First-principles data

Q: What does PET-OMAD-S (machine-learned potential) give for In6P4AsSb (P3m1)?
A: The bulk modulus K is 56 GPa.